| compound | symmetry | method | electrons per atom (filled shells, Ga 4p) | band centre from the Fermi level (filled shells, Ga 4p) [eV] |
|---|---|---|---|---|
| Ca4In3Ga | P4/mmm | DFT-r2SCAN | 2.7 | -1.45 |